Computed values

Q: What does r²SCAN+rVV10 give for a shorted capacitor of polar (Pca21) Hf0.5Zr0.5O2 (001) between Ti-ended TiB2(0001) electrodes (8 cation planes thick, ordered alloy, AlB2-type TiB2 strained to fit the film, abrupt single-domain model, polarization counted from cubic fluorite) (remark: the same calculation in HSE06 missed its lab check; a band edge is near the Fermi level in r2SCAN+rVV10, so carriers may spill into the film)?
A: The n-type Schottky barrier with polarisation pointing away from the interface is 0.79 eV, the E_C − E_F at the interface that the polarisation points towards is 0.20 eV, the hole Schottky barrier height with polarization pointing away from the interface is 3.79 eV and the Φ_p (P pointing toward the interface) is 4.39 eV.

Q: What does LDA on r²SCAN+rVV10 geometries give for a short-circuited metal-ferroelectric-metal capacitor of P4mm BaTiO₃(001) with RuO₂-terminated SrRuO₃(001) as the metal (abrupt interfaces, cubic perovskite SrRuO₃ strained to match a single-domain, BaO-terminated film of 17 cation planes, biaxial film strain -3%) (remark: the same calculation in HSE06 missed its lab check; sensitive to the k-mesh; sensitive to spin; carriers spilled into the film in r2SCAN+rVV10, so barriers and fields reflect a pinned band edge, not the interface)?
A: The n-type Schottky barrier with polarisation pointing away from the interface is 0.91 eV, the E_C − E_F at the interface that the polarisation points towards is -0.31 eV, the hole Schottky barrier height with polarization pointing away from the interface is 0.90 eV and the Φ_p (P pointing toward the interface) is 2.12 eV.

Task: estimate the r²SCAN+rVV10 result for a polar Pca2_1 HfO₂(001) slab between the (111) faces of two palladium electrodes shorted together (t_FE = 8 cation layers, Pd (fcc) strained to the FE, abrupt interfaces, single domain, P referenced to Fm-3m fluorite) (remark: the same calculation in HSE06 missed its lab check; the electrode is strained by up to 5.3%; an electrode reconstructed).
Answer: n-type Schottky barrier with polarisation pointing away from the interface 2.80 eV, E_C − E_F at the interface that the polarisation points towards 3.22 eV, hole Schottky barrier height with polarization pointing away from the interface 2.20 eV and Φ_p (P pointing toward the interface) 1.78 eV

Q: What does r²SCAN+rVV10 give for a polar Pca2_1 Hf₀.₅Zr₀.₅O₂(111) slab between the (0001) faces of two ruthenium electrodes shorted together (6 cation planes thick, ordered alloy, hcp Ru strained to fit the film, abrupt single-domain model, polarization counted from cubic fluorite, with 1 O added for each outermost cation at its top interface, polarized away from the top interface) (remark: the same calculation in HSE06 missed its lab check)?
A: The n-type Schottky barrier with polarisation pointing away from the interface is 2.65 eV, the E_C − E_F at the interface that the polarisation points towards is 2.05 eV, the hole Schottky barrier height with polarization pointing away from the interface is 1.87 eV and the Φ_p (P pointing toward the interface) is 2.47 eV.

Q: What does r²SCAN+rVV10 give for a polar Pca2_1 Hf₀.₅Zr₀.₅O₂(001) slab between the (110) faces of two molybdenum electrodes shorted together (8 cation planes thick, ordered alloy, bcc Mo strained to fit the film, abrupt single-domain model, polarization counted from cubic fluorite, with 1 O added for each outermost cation at its top interface, polarized toward the top interface) (remark: the same calculation in HSE06 missed its lab check)?
A: The n-type Schottky barrier with polarisation pointing away from the interface is 1.57 eV, the E_C − E_F at the interface that the polarisation points towards is 1.55 eV, the hole Schottky barrier height with polarization pointing away from the interface is 3.04 eV and the Φ_p (P pointing toward the interface) is 3.06 eV.

Task: estimate the HSE06 band edges on the r²SCAN+rVV10 line-up result for a polar orthorhombic HfO₂(001) thin film (space group Pca2_1) with silicon-terminated MoSi₂(001) top and bottom electrodes shorted together (8 cation planes thick, tetragonal MoSi2 strained to fit the film, abrupt single-domain model, polarization counted from cubic fluorite) (remark: this method missed its lab check).
Answer: n-type Schottky barrier with polarisation pointing away from the interface 2.34 eV, E_C − E_F at the interface that the polarisation points towards 3.01 eV, hole Schottky barrier height with polarization pointing away from the interface 3.87 eV and Φ_p (P pointing toward the interface) 3.19 eV

Q: What does spin-polarized r²SCAN+rVV10 on geometries relaxed without spin give for a polar orthorhombic Hf₀.₅Zr₀.₅O₂(111) thin film (space group Pca2_1) with vanadium-terminated VN(111) top and bottom electrodes shorted together (film thickness 6 cation planes, ordered cation arrangement, misfit strain taken up by rock-salt VN, sharp interfaces, no domain walls, P measured from cubic fluorite) (remark: the same calculation in HSE06 missed its lab check; the electrode is strained by up to 6.9%; an electrode reconstructed)?
A: The n-type Schottky barrier with polarisation pointing away from the interface is 1.02 eV, the E_C − E_F at the interface that the polarisation points towards is 0.96 eV, the hole Schottky barrier height with polarization pointing away from the interface is 3.59 eV and the Φ_p (P pointing toward the interface) is 3.65 eV.

Q: What does PBEsol on r²SCAN+rVV10 geometries give for a tetragonal P4mm PbTiO₃(001) ferroelectric capacitor with Pt(001) electrodes under short-circuit boundary conditions (17 cation planes thick, ending in PbO, fcc Pt strained to fit the film, abrupt single-domain model, with La in place of all the outermost cations at its top interface, polarized away from the top interface) (remark: the same calculation in HSE06 missed its lab check; a band edge is near the Fermi level in r2SCAN+rVV10, so carriers may spill into the film)?
A: The n-type Schottky barrier with polarisation pointing away from the interface is 1.52 eV, the E_C − E_F at the interface that the polarisation points towards is 0.77 eV, the hole Schottky barrier height with polarization pointing away from the interface is 0.15 eV and the Φ_p (P pointing toward the interface) is 0.91 eV.